Compound  Space group  Theory  Remark  E_mix (ref. Pt4Zn3Ga and Pt4In3Ga, both I4/mmm) [meV atom⁻¹]
GaIn2ZnPt4  Fmm2  DFT (r2SCAN)  doubtful: the cell and its end members may not have kept one structure  34.6